First-principles data

Crystal, Symmetry, System, Method, Result
Hf₃VN₄, Pmmm, -, DFT (r2SCAN), magnetic moment 0.3 μB per atom
FeCo₄Al₃, P4/mmm, on the lattice of FeCo4Ga3, HSE12s, calculated Eg 0.0 eV